HSE06 predicts that Li2SrGeS4 (space group I-42m, no. 121) has a net magnetization of 0.0 Bohr magnetons per atom.
r2SCAN gives the (001) surface of BaAu2Zn3 (space group C2/m) a work function φ of 2.0 eV.
r2SCAN predicts that a dilute P solute in Fe5Co4Ge (space group C2/m, no. 12) has a ΔH_sol(P) of -0.35 eV, an enthalpy of solution of P at saturation of 0.50 eV and a change in crystal volume on incorporating a single phosphorus impurity of -3.5 Å³.
r2SCAN predicts that Cu3Ni4GeV16O48 (space group C2, no. 5) has a calculated density of 3.70 g/cc, an energy relative to competing phases of 16 meV/atom, a cohesive energy per atom of 5.60 eV atom⁻¹ and a DOS at the Fermi level of 0.15 per eV per atom.
r2SCAN gives Sc2InSe (space group P63/mmc, no. 194) a calculated density of 5.23 g/cc, an energy relative to competing phases of 62 meV/atom, a cohesive energy per atom of 4.37 eV atom⁻¹ and a DOS at the Fermi level of 0.60 per eV per atom.
r2SCAN gives the ditantalum silicide (1 1 1) surface (space group I4/mcm, no. 140) a surface energy per unit area of 2.8 J m⁻².
HSE06 gives Ga3SiCN3 (space group Pm, no. 6) a calculated E_gap of 3.9 eV.
r2SCAN gives Ta2Be (space group I4/mcm) an enthalpy of formation of -0.2 eV atom⁻¹.
OFR2 gives V3Zn (space group Pm-3n, no. 223) a calculated density of 6.81 g/cc and a DOS at the Fermi level of 1.24 per eV per atom.
r2SCAN predicts that Ba4Nb2O9 (space group P321) has an elastic shear modulus of 34 GPa and a Young's modulus E of 90 GPa.
r2SCAN gives the CaZn2 (10-10) surface (space group P63/mmc, no. 194) a work function φ of 2.8 eV.
r2SCAN gives the TaMn2Pt9 (0 0 1) surface (space group P4/mmm, no. 123) a surface energy per unit area of 2.1 J m⁻².